Calculated properties

When the (100) Zn2Pd2Ca surface [I4/mmm] (6.1 Å thick) is calculated with HSE06, the calculated band gap is 0.00 eV. We ran LDA on the (110) GaRh2Ta surface [P4/mmm] (8.1 Å thick) and found that its calculated band gap is 0.00 eV. We ran PBEsol on the (110) AlIrRuZr surface [F-43m] (8.8 Å thick) and found that its calculated band gap is 0.00 eV. When the (100) Cu3Ba2O5 surface [Cmmm] (5.9 Å thick) is calculated with HSE06, the calculated band gap is 0.00 eV.